First-principles data

Q: What does r²SCAN+rVV10 give for ZrCl4 on an initially clean (100) surface of Si0.5Ge0.5 with tilted (buckled) dimers in a p(2×2) arrangement (molecularly adsorbed at 0.82 per nm²) (remark: one random arrangement of the alloy)?
A: The shortest bond length between an Zr atom of the adsorbate and an Ge atom of the surface is 2.96 Å, the shortest bond length between an Cl atom of the adsorbate and an Si atom of the surface is 2.26 Å and the largest Zr-Cl bond length change upon adsorption is 0.267 Å.